Simulation summary

1. SrCaSi (space group Pnma): GGA-PBE ΔH_f -0.45 eV/atom
2. BiAsSeTe2, two-dimensional crystal: r2SCAN meta-GGA avg. NN distance r_NN 2.829 Å, out-of-plane distance between the outermost atoms 7.331 Å, unit-cell parameter a 4.141 Å, lattice constant b 21.71 Å, average distance from As to its 3 nearest neighbors 2.746 Å
3. TiOBr, two-dimensional crystal: GGA-PBEsol vacuum work function 4.83 eV
4. TiTaAl6 (space group P4/mmm), V substituting for Ti, under +1% of biaxial strain in the (001) plane, 1 in 4: GGA-PBE unit-cell parameter a 3.887 Å, c-axis lattice parameter 8.530 Å, average distance from the dopant site to its 12 nearest neighbors 2.815 Å, ΔV/V (per-atom volumes) -0.583 %
5. NbTaMgO6(100) (space group No. 113), 9.5 Å thick layer: SevenNet-l3i5 (machine-learned potential) specific surface energy 0.87 J m⁻²
6. NbTaLiNaO6 (space group No. 146): SevenNet-0 (machine-learned potential) ΔH_f -2.58 eV/atom
7. MgCd3S2Se2 (space group Cm), (010) surface, 6.3 Å film: GGA-PBEsol avg. NN distance r_NN 2.478 Å, distance between the top and bottom atomic planes of the slab 4.664 Å, min. internuclear distance 2.373 Å
8. Cu3Ni (space group Pm-3m), (111) surface, 8.2 Å film: GGA-PBE near-Fermi-level density of states (DOS, window half-width ≈ 0.2 eV) 0.543 states/eV per atom